NbMoSe3Te [P3m1], -2% biaxial strain in the (0001) plane by rVV10 => average volume per atom 23 Å³/atom
AlHNNa [P6₃mc] by r2SCAN => average volume per atom 11 Å³/atom
Cd₆HgS₆Se [R3m] by HSE06 => average volume per atom 26 Å³/atom
HgTe₂Zn [P3m1], +3% biaxial strain in the (11-20) plane by WC => average volume per atom 33 Å³/atom